Simulation summary

With r2SCAN, we obtain for Pd5AgSb in P4/mmm a mean interband ε″ (800–2500 nm) of 29. Calculations on SrZrZn4 in P6/mmm with r2SCAN yield a mean interband ε″ (800–2500 nm) of 17. Calculations on Sc$_{2}$MgGa in Fm-3m with r2SCAN yield a mean interband ε″ (800–2500 nm) of 26. With r2SCAN, we obtain for Pt8Zn2Al in C2/m a mean interband ε″ (800–2500 nm) of 55. With r2SCAN, we obtain for VWP$_{2}$ in P-3m1 a mean interband ε″ (800–2500 nm) of 32. With r2SCAN, we obtain for Ca$_{2}$Cu$_{4}$Si$_{3}$P in P4mm a mean interband ε″ (800–2500 nm) of 16. With r2SCAN, we obtain for W$_{3}$GaAl$_{3}$Ge$_{2}$ in C2 a mean interband ε″ (800–2500 nm) of 18. With r2SCAN, we obtain for LuNiH$_{4}$ in Cmcm a mean interband ε″ (800–2500 nm) of 11. Calculations on Y2Cu2Ga3 in Cmcm with r2SCAN yield a mean interband ε″ (800–2500 nm) of 31. Calculations on La$_{4}$SbSe$_{2}$S in Imma with r2SCAN+rVV10 yield a mean interband ε″ (800–2500 nm) of 9.2. Calculations on NiRu$_{3}$As$_{4}$ in Pm with r2SCAN yield a mean interband ε″ (800–2500 nm) of 27. With r2SCAN, we obtain for LaRh$_{2}$Bi in R-3m a mean interband ε″ (800–2500 nm) of 16.